Crystal; Space group; Case; Method; Remark; Result
gaseous NbI4; -; -; ωB97M-V//PBE0-D3(BJ); -; ground-state spin multiplicity 2
gaseous Zr(NMe2)3(OAc); -; -; PBE0-D3(BJ); -; "shortest Zr–N bond distance between the central atom and a ligand 2.025 Å; longest Zr–N distance from central atom to ligand 2.045 Å; shortest Zr–O bond distance between the central atom and a ligand 2.256 Å; longest Zr–O distance from central atom to ligand 2.303 Å; IAO net atomic charge on the central zirconium atom 1.45 e; Q_Bader of the central Zr 2.45 e"
amorphous indium gallium zinc oxide with an atomic ratio of In:Ga:Zn = 10:1:1; -; "In atom (bonded to 4 O and 1 H; to 5 O without the defect; 2.08 Å from the defect) at an O vacancy holding one H (charge -1; as H on metal; the missing O was bonded to 3 In; nearest metals In at 2.1 Å, In at 2.1 Å, In at 3.1 Å, In at 3.6 Å and Ga at 3.7 Å)"; r2SCAN meta-GGA; "not checked against measurements; a learned potential made the glass; it may ionize in a larger cell; metals trap two of the electrons, and in HSE06 such forms are almost never as stable as charge +1; includes a lasting rearrangement of the glass; without the cell's charged background, about 0.2 eV higher per unit of positive charge; with the core hole its sign may differ"; "initial-state ΔBE(In 1s) vs. the In mean in the defect-free film 0.30 eV; ΔEB(In 1s, initial state) with respect to the same site in the defect-free cell 0.47 eV"
low-density amorphous InGaZnO4 (5.24 g/cm³); -; "Zn atom (bonded to 4 O; 3.96 Å from the defect) at an O vacancy holding two H (charge +2; as one H on metal and a hydroxyl; the missing O was bonded to 2 In and 2 Zn; nearest metals Zn at 1.9 Å, Zn at 2.0 Å, In at 2.3 Å, In at 2.7 Å and Ga at 3.5 Å)"; r2SCAN meta-GGA; "not checked against measurements; a learned potential made the glass; without the cell's charged background, about 0.2 eV higher per unit of positive charge; with the core hole its sign may differ"; "initial-state ΔBE(Zn 1s) vs. the Zn mean in the defect-free film -0.15 eV; ΔEB(Zn 1s, initial state) with respect to the same site in the defect-free cell -0.02 eV"
gas-phase ion-pair formation e⁻ + SiF(NMe2)2 → SiF(NMe2)⁺ + NMe2⁻ + e⁻; -; -; B2GP-PLYP-D3(BJ)//ωB97X-D3(BJ); not checked against measurements; thermodynamic energy threshold E_thr at 0 K 10.22 eV
Σ3 (111)[1-10] symmetric tilt grain boundary of CsCl-structured RuAl with substitutional Mn on Al sites; -; 1.62 solute atoms per nm²; PBEsol + Landauer transport; "the same calculation in r2SCAN missed its lab check on pure metals' clean boundaries; the solute hardly binds there; the solute's site lies off the boundary plane; what a magnetic solute adds depends strongly on the functional; may not be converged"; "ΔRA relative to the clean boundary 0.060 fΩ m²; specific resistance 1.56 fΩ m²; R̄ 68.4 %; Landauer–Büttiker conductance per unit area 0.4384 ×10¹⁵ S/m²"
amorphous SiO2; -; one Xe atom; r2SCAN on r2SCAN+rVV10 geometries; "not checked against measurements; a learned potential made the glass"; energy of solution at the energetically preferred site (w.r.t. the free gas, negative means bound, median of 5 model cells) 0.06 eV
near-interface V_O, a-Al2O3 on bixbyite In2O3(001); -; 1.9 Å into the amorphous Al2O3 from interface 2, total charge 0, reaction: the O vacancy + H2 → 2 H on its cations; RPBE; "one path at one site in one model; may include a change elsewhere in the stack; not checked against measurements"; FS energy referenced to the separated reactants, neutral site and gas-phase H2 0.04 eV
MoCl4 adsorbed on Mo(110) precovered with 10.7 H per nm²; -; 1.12 nm² cell; r2SCAN+rVV10//rev-vdW-DF2; "the same calculation in rev-vdW-DF2 missed its lab check on clean surfaces; it may split as it lands"; surface binding energy of the adsorbate, Eb (negative if bound) -4.52 eV
Al diffusion within the Σ5 symmetric tilt grain boundary with (210) boundary plane and [001] tilt axis in fcc Cu; -; -; RPBE; the same calculation in r2SCAN missed its lab check; "energy of substitutional Al above the most favourable Al configuration there 0.00 eV; energy of the Al–vacancy complex on Cu sites above the most stable Al configuration there 0.33 eV; Al interstitial(cy) energy relative to the Al ground-state configuration there 0.29 eV"
amorphous HfO2 with 6.7 OH/nm²; -; "reaction O-H* + Hf(NEtMe)4 → O-Hf(NEtMe)3* + HNEtMe (Hf(NEtMe)4 = tetrakis(ethylmethylamido)hafnium) at a full inhibitor layer of acetic acid (bound by AcOH + OH* → C2H3O2* + H2O; 6.7 per nm²), less one molecule per cell,, 1.19 nm² cell"; rev-vdW-DF2//r2SCAN+rVV10; "not checked against measurements; a surface atom is drawn up, over an unknown barrier; one patch of a glass that a learned potential made; the separated products may be too high"; energy of the separated products relative to the separated reactants -0.70 eV
pair of neutral Rb and Te atoms in vacuum; -; lowest electronic state found; scalar-relativistic r2SCAN; -; "highest occupied molecular orbital energy at a separation of 0.7 Å -3.90 eV; highest occupied molecular orbital energy at a separation of 0.8 Å -3.28 eV; highest occupied molecular orbital energy at a separation of 0.9 Å -3.01 eV; highest occupied molecular orbital energy at a separation of 1 Å -2.74 eV; highest occupied molecular orbital energy at a separation of 1.1 Å -2.42 eV; highest occupied molecular orbital energy at a separation of 1.2 Å -2.09 eV"
Mn solute at the Σ5(210)[001] STGB in fcc Rh; -; one solute atom per 0.81 nm²; r2SCAN meta-GGA; this method missed its lab check; E_seg at the most favorable segregation site, relative to a substitutional site in bulk Rh (negative if bound) -0.10 eV
initially bare Pt(111), after adsorbing 22.5 O per nm²; -; 0.80 nm² cell; r2SCAN+rVV10; "a rebuilt layer, which a real surface needn't reach; from a provisional projection; r2SCAN+rVV10's magnetism here may be an artefact"; "pre-modification mean ICOHP of the Pt-Pt back bonds that survive, at surface Pt that becomes bonded to 1 added O -1.04 eV; ICOHP_avg,after of retained Pt–Pt back bonds for surface Pt coordinated by 1 added O -1.10 eV"
gaseous TaClBr2; -; name: dibromochlorotantalum; r2SCAN-D4//ωB97X-D3(BJ); not checked against measurements; anion vertical electron detachment energy (VEDE) 1.83 eV
the reaction cyclo[CCCHCHCH]* → CHCHCHCC* on Al-terminated Al3Ta(110); -; -; rev-vdW-DF2; not checked against measurements; reaction energy with each species adsorbed separately 0.20 eV
pair of neutral Pd and In atoms in vacuum; -; lowest electronic state found, relative to the separate atoms; scalar-relativistic LDA; not checked against measurements; "pair potential V(r) at r = 0.35 Å 8687.9 eV; pair potential V(r) at r = 0.4 Å 5975.2 eV; pair potential V(r) at r = 0.45 Å 4305.1 eV; pair potential V(r) at r = 0.5 Å 3198.8 eV; pair potential V(r) at r = 0.6 Å 1821.8 eV; pair potential V(r) at r = 0.7 Å 1038.2 eV"
polar orthorhombic (Pca21) ZrO2 with Zn on 6.25% of the cation sites and compensating vacancies on 3.12% of the O sites; -; stress-free, one quasi-random Zr30Zn2O62 cell; r2SCAN+rVV10; -; "tr(ε^S)/3 (static, relative) 26.6; static dielectric tensor component ε11 at fixed strain, with 1 along the long axis a 21.0; static relative permittivity εr along the b axis at constant strain 26.4; polar-axis (c) static dielectric constant, strain-clamped 32.6"
PtHg; P4/mmm; r2SCAN structure; PBEsol + Boltzmann transport with a constant mean free path; "the same calculation in r2SCAN missed its lab check; the mean Hall coefficient's sign depends on the scattering that is assumed"; "ordinary RH (B ∥ a, B → 0, 295 K) -0.253 ×10⁻¹⁰ m³/C; RH (ordinary, B → 0, B ∥ c, T = 295 K, negative if electron-like) 3.12 ×10⁻¹⁰ m³/C; ordinary RH at 295 K (low-field limit, directional average, negative if electron-like) 0.873 ×10⁻¹⁰ m³/C"
the aqueous cleavage of the Si-N bond of Si(CH3)(NH2)2-NHSiH3 (a cluster model of SiCN) by OH⁻; -; 3 further explicit waters, etchant at 1 mol/L, associative path; LC-ωPBE-D3(BJ)/SMD//B3LYP-D4; "this method missed its lab check; the change with temperature is unreliable; ωB97M-V's Si-N barriers are far below those from measured etch rates"; log10 k (Eyring, per bond, k in s⁻¹, 80 °C, 1 M etchant) 0.0
gaseous CF2CN; -; -; ωB97M-V//ωB97X-D3(BJ); not checked against measurements; adiabatic IP 9.44 eV
interstitial H in amorphous In-Ga-Zn oxide (In:Ga:Zn = 2:2:1); -; 168-atom sample no. 6, Fermi level at the conduction band minimum, against ½H2; HSE06 (relaxed in HSE06); "a learned potential made the glass; the activation energy is too high, to judge by measurements; corrected for the glass's own relaxation"; ΔEf(min) + ΔEm(long-range) for charge state +1 0.19 eV
Pca2₁ Hf0.5Zr0.5O2 with 12.5% Sb on cation sites, compensated by vacancies on 3.12% of O sites; -; stress-free, one quasi-random Hf14Zr14Sb4O62 cell, single domain, axis 1 the long one and 3 along the polarization as counted from fluorite; r2SCAN+rVV10; "not checked against measurements; functionals disagree widely"; piezoelectric strain coefficient d33,f of a laterally clamped film, along c -7.41 pm/V
(110) surface of silicon covered by hydrogen atoms; -; band of the Ge-H stretch of GeH bonded to three Si (one mode per cell) at the reacting site before the step H* + H* → H2(g) (at two bonded surface atoms (Si-H and Ge-H)), 1.3 nm² cell; DFT (PBEsol); -; band position (harmonic approximation) 2005 cm-1